{"compound": "F-terminated amorphous HfO2 (6.7 F nm⁻²)", "system": "MoCl5 adsorbed on a full inhibitor layer of (dimethylamino)trimethylsilane (bound by SiMe3(NMe2) + F* → C2H6N* + SiC3H9F; 2.5 per nm²), 1.19 nm² of surface per supercell", "method": "transition-state theory on r2SCAN+rVV10", "remark": "not checked against measurements; one patch of a glass that a learned potential made; the slab has a lower form; with estimated vibrations", "activation energy for molecular desorption from the Arrhenius equation at 400 °C [eV]": 0.81, "log10 of the frequency factor for molecular desorption in s⁻¹ at 400 °C": 16.5, "log10 of the rate coefficient for molecular desorption in s⁻¹ at 250 °C": 8.7, "log10 of the rate coefficient for molecular desorption in s⁻¹ at 400 °C": 10.5, "log10 of the rate coefficient for molecular desorption in s⁻¹ at 550 °C": 11.6}
{"compound": "NH-terminated TiN(111) (a full NH monolayer on the sites of the next N layer)", "system": "tricarbonyl(2,3-dimethylbutadiene)ruthenium adsorbed, 0.93 nm² of surface per supercell", "method": "transition-state theory on optB88-vdW//r2SCAN+rVV10", "remark": "not checked against measurements", "activation energy for molecular desorption from the Arrhenius equation at 250 °C [eV]": 0.67, "log10 of the rate coefficient for molecular desorption in s⁻¹ at 150 °C": 10.1, "log10 of the rate coefficient for molecular desorption in s⁻¹ at 250 °C": 11.7, "log10 of the rate coefficient for molecular desorption in s⁻¹ at 350 °C": 12.7}